Calculated properties

According to transition-state theory on rev-vdW-DF2//r2SCAN+rVV10, the reaction RuO4 → RuO4* (between the inhibitors) at a full inhibitor layer of trichloro(propyl)silane (bound by Si(nPr)Cl3 → SiC3H7Cl2* + Cl*; 2.0 per nm²) on clean Cu(111) surface (cell footprint 1.48 nm², gas pressure set to 10 Pa) (remark: not checked against measurements; from a constrained structure, not a true saddle; the inhibitors move aside, over an unknown barrier; the top may be a constrained point on the way into the layer; with estimated vibrations) has a lg(r_net / s⁻¹) per site, competing pathways excluded, T = 150 °C of 1.8, a lg(r_net / s⁻¹) per site, competing pathways excluded, T = 250 °C of 1.5 and a lg(r_net / s⁻¹) per site, competing pathways excluded, T = 350 °C of 1.4.
According to transition-state theory on r2SCAN+rVV10, the reaction [C2H3O2]* + Ru(EtCp)(NC4H4) → EtCp* + [C2H3O2]Ru(NC4H4) (Ru(EtCp)(NC4H4) = (ethylcyclopentadienyl)(pyrrolyl)ruthenium) at a full inhibitor layer of acetic acid (bound by AcOH + OH* → C2H3O2* + H2O; 0.7 per nm²) on SiOCH model surface of methylated a-SiO₂ (2.8 Si-CH₃/nm², 1.4 OH/nm²) (cell footprint 1.45 nm², gas pressure set to 10 Pa) (remark: not checked against measurements; a higher saddle may lie on the way; from a constrained structure, not a true saddle; one patch of a glass that a learned potential made; the by-product is still bonded; the constraint may raise the top; the slab may have a lower form; with estimated vibrations) has a lg(r_net / s⁻¹) per site, competing pathways excluded, T = 150 °C of -40.5, a lg(r_net / s⁻¹) per site, competing pathways excluded, T = 250 °C of -33.2 and a lg(r_net / s⁻¹) per site, competing pathways excluded, T = 350 °C of -28.2.
At the transition-state theory on optB88-vdW//r2SCAN+rVV10 level, the reaction Ru(tmm)(CO)3 → Ru(tmm)(CO)2* + CO (Ru(tmm)(CO)3 = tricarbonyl(trimethylenemethane)ruthenium) at a full inhibitor layer of HCOOH (bound by HCOOH + NH2* → CHO2* + NH3; 4.3 per nm²) on a-Si₃N₄ with 4.3 NH₂/nm² and 4.3 NH/nm² (cell footprint 1.16 nm², gas pressure set to 10 Pa) (remark: not checked against measurements; an unconfirmed saddle; its edge-sharing tetrahedra may be unusually reactive; one patch of a glass that a learned potential made; the slab has a lower form; with estimated vibrations) shows a lg(r_net / s⁻¹) per site, competing pathways excluded, T = 150 °C of -11.1, a lg(r_net / s⁻¹) per site, competing pathways excluded, T = 250 °C of -9.0 and a lg(r_net / s⁻¹) per site, competing pathways excluded, T = 350 °C of -7.6.
According to transition-state theory on optB88-vdW//r2SCAN+rVV10, the reaction [C6H13S]* + Mo(CO)6 → [C6H13S]Mo(CO)5* + CO at a full inhibitor layer of hexanethiol (bound by HexSH + OH* → C6H13S* + H2O; 4.5 per nm²) on a-Al₂O₃ (7.2 OH/nm²) (cell footprint 1.11 nm², gas pressure set to 10 Pa) (remark: not checked against measurements; from a constrained structure, not a true saddle; one patch of a glass that a learned potential made; the slab has a lower form; with estimated vibrations) has a lg(r_net / s⁻¹) per site, competing pathways excluded, T = 150 °C of -28.8, a lg(r_net / s⁻¹) per site, competing pathways excluded, T = 250 °C of -23.3 and a lg(r_net / s⁻¹) per site, competing pathways excluded, T = 350 °C of -19.6.
At the transition-state theory on r2SCAN+rVV10 level, the reaction Ru(tmm)(CO)3 → Ru(tmm)(CO)2* + CO (Ru(tmm)(CO)3 = tricarbonyl(trimethylenemethane)ruthenium) at a full inhibitor layer of (dimethylamino)trimethylsilane (bound by SiMe3(NMe2) + H* → SiC3H9* + C2H7N; 3.9 per nm²) on a-Ta₂O₅ (4.7 OH/nm²) (cell footprint 1.27 nm², gas pressure set to 10 Pa) (remark: not checked against measurements; from a constrained structure, not a true saddle; one patch of a glass that a learned potential made; the final products' energy is unknown; the slab has a lower form; with estimated vibrations) shows a lg(r_net / s⁻¹) per site, competing pathways excluded, T = 150 °C of -65.9, a lg(r_net / s⁻¹) per site, competing pathways excluded, T = 250 °C of -53.4 and a lg(r_net / s⁻¹) per site, competing pathways excluded, T = 350 °C of -45.0.
According to transition-state theory on optB88-vdW//r2SCAN+rVV10, the reaction aniline → NHPh* + H* (by N-H scission) on H-terminated Co(0001) with one H atom in every fcc hollow (cell footprint 0.84 nm², gas pressure set to 10 Pa) (remark: r2SCAN+rVV10 missed its lab check on sticking probabilities; assumes that the H is carried off) has a lg(r_net / s⁻¹) per site, competing pathways excluded, T = 150 °C of -15.5, a lg(r_net / s⁻¹) per site, competing pathways excluded, T = 250 °C of -12.6, a lg(r_net / s⁻¹) per site, competing pathways excluded, T = 350 °C of -10.6 and a lg(r_net / s⁻¹) per site, competing pathways excluded, T = 450 °C of -9.1.
According to transition-state theory on r2SCAN+rVV10, the reaction Mo(CO)6 → Mo(CO)5* + CO* at a full inhibitor layer of trichloro(propyl)silane (bound by Si(nPr)Cl3 → SiC3H7* + 3 Cl*; 1.3 per nm²) on clean W(110) surface (cell footprint 1.48 nm², gas pressure set to 10 Pa) (remark: not checked against measurements; an unconfirmed saddle; the inhibitors move aside, over an unknown barrier; the product can fall back, so it assumes a further step that takes 1 s; with estimated vibrations) has a lg(r_net / s⁻¹) per site, competing pathways excluded, T = 150 °C of 2.3, a lg(r_net / s⁻¹) per site, competing pathways excluded, T = 250 °C of 1.9 and a lg(r_net / s⁻¹) per site, competing pathways excluded, T = 350 °C of 1.6.
According to transition-state theory on r2SCAN+rVV10, the reaction Ta(NMe2)5 → Ta(NMe2)4* + NMe2* (Ta(NMe2)5 = pentakis(dimethylamido)tantalum) on clean Ru(0001) surface (cell footprint 1.01 nm², gas pressure set to 10 Pa) (remark: this method missed its lab check on sticking probabilities; crowded by its periodic images) has a lg(r_net / s⁻¹) per site, competing pathways excluded, T = 150 °C of 4.1, a lg(r_net / s⁻¹) per site, competing pathways excluded, T = 250 °C of 4.1, a lg(r_net / s⁻¹) per site, competing pathways excluded, T = 350 °C of 4.0 and a lg(r_net / s⁻¹) per site, competing pathways excluded, T = 450 °C of 3.9.
According to transition-state theory on optB88-vdW//r2SCAN+rVV10, the reaction [C5H13O2Si]* + Ru(tmm)(CO)3 → [C5H13O2Si]Ru(tmm)(CO)2* + CO (Ru(tmm)(CO)3 = tricarbonyl(trimethylenemethane)ruthenium) at a full inhibitor layer of trimethoxy(propyl)silane (bound by Si(nPr)(OMe)3 + H* → SiC5H13O2* + CH4O; 1.8 per nm²), less one molecule per cell, on TiN(111) capped by 1 ML O in the next-layer N positions, with one in three O bearing H (cell footprint 1.62 nm², gas pressure set to 10 Pa) (remark: not checked against measurements; with estimated vibrations) has a lg(r_net / s⁻¹) per site, competing pathways excluded, T = 150 °C of -10.7, a lg(r_net / s⁻¹) per site, competing pathways excluded, T = 250 °C of -8.7 and a lg(r_net / s⁻¹) per site, competing pathways excluded, T = 350 °C of -7.4.
According to transition-state theory on optB88-vdW//r2SCAN+rVV10, the reaction MoCl5 → MoCl4* + Cl* at a full inhibitor layer of bis(dimethylamino)dimethylsilane (bound by SiMe2(NMe2)2 → SiC6H17N2* + ½ H2; 2.0 per nm²) on bare Mo(110) (1.54 nm² cell, gas at 10 Pa) (remark: not checked against measurements; from a constrained structure, not a true saddle; other bonds change too; the adsorbed precursor is ionized, so this holds only at about one per cell; the inhibitors move aside, over an unknown barrier; with estimated vibrations) has a lg(r_net / s⁻¹) per site, competing pathways excluded, T = 250 °C of 4.1, a lg(r_net / s⁻¹) per site, competing pathways excluded, T = 400 °C of 4.1 and a lg(r_net / s⁻¹) per site, competing pathways excluded, T = 550 °C of 4.0.
At the transition-state theory on rev-vdW-DF2//r2SCAN+rVV10 level, the reaction C6H12BO3* + H* → C6H13BO3 at a full inhibitor layer of pinacolborane (bound by HBpin + H* → BC6H12O2* + H2; 3.3 per nm²) on a-HfO₂ (6.7 OH/nm²) (cell footprint 1.19 nm²) (remark: r2SCAN+rVV10 missed its lab check on layers' densities and losses; one patch of a glass that a learned potential made; the loss may only thin the layer) shows a lg(r_net / s⁻¹) per site, competing pathways excluded, T = 150 °C of -4.3, a lg(r_net / s⁻¹) per site, competing pathways excluded, T = 250 °C of 0.0, a lg(r_net / s⁻¹) per site, competing pathways excluded, T = 350 °C of 2.9 and a lg(r_net / s⁻¹) per site, competing pathways excluded, T = 450 °C of 4.8.